First-principles data

compound	space group	method	remark	Debye characteristic temperature from elastic data [K]
CaCdF4	Pmmn	PBEsol+D3	-	380.8
monoclinic SnGeSiN4	#11	PET-OMat-S (machine-learned potential)	-	528.0
orthorhombic TiHfZrNbO8	#47	MACE-MPA-0 (machine-learned potential)	-	540.5
monoclinic Mg2CdZnS4	#6	MACE-MPA-0 (machine-learned potential)	-	294.3
monoclinic ordered Cd0.375Zn0.625S	#6	PET-OMat-S (machine-learned potential)	-	287.7
tetragonal Zn3InSe3S	#123	PET-OMat-S (machine-learned potential)	-	287.2
orthorhombic In4P2AsSb	#25	LDA	doubtful	251.6
Ag2Co2AlGaO6	Pmm2	CHGNet 0.3.0 (machine-learned potential)	not the ground state; doubtful: it relaxed to a cell whose proportions differ from the given one's by over 8%	221.2
monoclinic MoTaV2O8	#8	SevenNet-0 (machine-learned potential)	-	352.0
Sb2SeTe2	P21/m	GGA-PBE	-	135.6
trigonal Cd8SeS3Te4	#156	SevenNet-0 (machine-learned potential)	-	146.1
tetragonal La3Te2S	#139	r2SCAN+D3(BJ)-ATM	-	231.3
triclinic Ga6AlInO12	#1	MACE-MPA-0 (machine-learned potential)	-	459.9
tetragonal Si2GeC	#115	GFN1-xTB (tight binding)	-	560.8
rhombohedral InGa2Al2As5	#160	GGA-PBEsol	-	321.0
rhombohedral KRb3SeS4	#160	MACE-MPA-0 (machine-learned potential)	-	152.5
GaAl4P5	I-4	GFN1-xTB (tight binding)	-	447.4
tetragonal MoCrAl	#107	GGA-PBE	doubtful	480.0
NbV2MoO6	R3	PET-OMat-S (machine-learned potential)	doubtful: it relaxed to a cell whose proportions differ from the given one's by over 8%	536.3
rhombohedral TiBiRu2O6	#146	MACE-MPA-0 (machine-learned potential)	-	251.1
rhombohedral ordered SnSe0.5S1.5	#166	GGA-PBE	-	255.1
Cd4ZnSe5	Cm	PET-OMAD-S (machine-learned potential)	-	194.2
monoclinic In2AlPAs2	#8	MACE-MPA-0 (machine-learned potential)	-	273.9
Fe12SnPbBi2	P-6m2	PET-OMat-S (machine-learned potential)	-	279.6
BiSb3Sn4O14	R-3m	SevenNet-0 (machine-learned potential)	-	425.0
rhombohedral Li2ZrMoO6	#148	LDA	-	630.5
trigonal Ca3LaSn2	#164	PET-MAD-S 1.6 (machine-learned potential)	-	253.6
InCu2Sb	P-6m2	AM05	-	245.9
tetragonal RuCoAl2	#123	GGA-PBEsol	-	577.9
hexagonal ZrMoN2	#187	GGA-PBEsol	-	697.8
orthorhombic Hf2NbTa2C5	#44	PET-MAD-S 1.6 (machine-learned potential)	-	519.3
tetragonal SrCaMoWO8	#82	SevenNet-l3i5 (machine-learned potential)	-	316.4